DFT results

We ran r2SCAN on the Ba6Mg7F26(011) surface [Immm, orthorhombic] and found that its γ_surf is 0.70 J/m².

We ran r2SCAN on the Ta11MoSi24(021) surface [C2, monoclinic] and found that its γ_surf is 2.24 J/m².

When Ga-site Pt (Pt_Ga) in lanthanum gallium garnet [Ia-3d, cubic] is calculated with r2SCAN, against HSE06's band edges, the donor ionization energy is 1.40 eV, the acceptor transition level relative to the valence band maximum is 3.66 eV and the distance of the deepest charge transition level from the closer band edge is 1.40 eV.

When La2Ni9Sb [Cmmm] is calculated with r2SCAN (remark: with spin-orbit coupling), the decomposition energy (negative if stable) is 71 meV/atom.

We ran r2SCAN on LiNiMnO4 [Imma, orthorhombic] and found that its E_form is -1.81 eV per atom.

We ran HSE06 on chalcopyrite copper indium telluride and found that its E_form is -0.43 eV per atom. Measurements on it find a formation enthalpy of -107.1 kJ/mol.

When Nb2PdBe3 [P63/mmc, hexagonal] is calculated with r2SCAN, the modulus of elasticity in shear is 92 GPa and the elastic modulus (E) is 234 GPa.

When a neutral O vacancy in rhombohedral LaAlO3 [R-3c] (O-rich) is calculated with HSE06, the energy of formation is 6.45 eV.

When HfTaPd6 [P4/mmm, tetragonal] is calculated with r2SCAN, the magnetic moment per atom is 0.00 μ_B/atom.

When ScMnOs [Imma, orthorhombic] is calculated with r2SCAN, the E_form is -0.40 eV per atom.

We ran r2SCAN on HgGa4Sb4Te [R3m] and found that its E_form is -0.22 eV per atom.

We ran HSE06 on NaZnAs [P4/nmm, tetragonal] and found that its E_form is -0.51 eV per atom.

We ran r2SCAN on the BaSn3(10-11) surface [P63/mmc, hexagonal] and found that its electron work function is 3.71 eV.

We ran r2SCAN on Zr2PS2 [R-3m] and found that its density is 4.24 g/cm^3, its decomposition energy (negative if stable) is 30 meV/atom, its cohesive energy (E_coh) is 5.80 eV per atom and its D(EF) is 0.35 per eV per atom.

When Ca3Se2Cl2 [R-3m, rhombohedral] is calculated with r2SCAN+rVV10, the modulus of elasticity in shear is 20 GPa and the elastic modulus (E) is 49 GPa.

We ran r2SCAN on the Sr2Ni9Sn(010) surface [Cmmm, orthorhombic] and found that its γ_surf is 1.25 J/m².

We ran r2SCAN on dolomite-type BaTi(BO3)2 [R-3] and found that its clamped-ion permittivity ε∞ computed with the r2SCAN functional is 3.77.

We ran an optimally tuned hybrid (PBE-based, with a spin-orbit correction) on In2TeS2 [I41md, tetragonal] and found that its calculated lowest direct band gap minus fundamental band gap from the optimally tuned hybrid is 0.00 eV.

We ran r2SCAN on PtGaSn [F-43m, cubic] and found that its modulus of elasticity in shear is 28 GPa and its elastic modulus (E) is 78 GPa.

When Pb2As2S5 [P21] is calculated with HSE06, the calculated minimum vertical gap between the valence and conduction bands is 2.29 eV. Experiment gives it a band gap of 1.39 eV.

When ZnTi6N4 [R-3m] is calculated with r2SCAN, the incompressibility is 191 GPa.

When Li7W5O16 [P-1, triclinic] is calculated with r2SCAN+U, the incompressibility is 83 GPa.

We ran PBEsol on HfTa2N [P4/nmm, tetragonal] (compare: mixture) and found that its V0 (PBEsol) is 14.82 Å³ per atom and its formation energy calculated with the PBEsol functional is -0.900 eV per atom.

When NaBaRhH6 [F-43m, cubic] is calculated with r2SCAN, the V/N is 13.1 Å³ per atom.